First-principles data

methylated a-SiO₂ (SiOCH model) with 2.8 Si-CH₃ and 1.4 OH per nm², reaction O-H* + SiMe2Cl2 → O-SiMe2Cl* + HCl (SiMe2Cl2 = dichlorodimethylsilane), cell footprint 1.45 nm², gas pressure set to 10 Pa / transition-state theory on optB88-vdW//r2SCAN+rVV10 (remark: r2SCAN+rVV10 missed its lab check on sticking probabilities; one patch of a glass that a learned potential made; the slab may have a lower form) / log10(net TOF / s⁻¹) at 150 °C, without competing reactions: -6.1 / log10(net TOF / s⁻¹) at 250 °C, without competing reactions: -5.0 / log10(net TOF / s⁻¹) at 350 °C, without competing reactions: -4.3 / log10(net TOF / s⁻¹) at 450 °C, without competing reactions: -3.8